Computed values

2H-CuAlO$_{2}$ (P6$_{3}$/mmc), iron dopant on a copper site (Fe$_{Cu}$), 1/8 substitution by r²SCAN+rVV10 -> total magnetic moment per cell 3 μ_B, largest atomic spin magnetic moment 2.789 μ_B
alpha-PbO2-type SnO$_{2}$ (Pbcn), copper dopant on a tin site (Cu$_{Sn}$), 1/16 substitution by r2SCAN meta-GGA -> total magnetic moment per cell 1 μ_B, largest atomic spin magnetic moment 0.529 μ_B